Simulation summary

Q: What does DFT (LDA) give for LaAg4Zn (Cmmm)?
A: The DOS near E_F (about ±0.2 eV) is 0.623 states/eV per atom.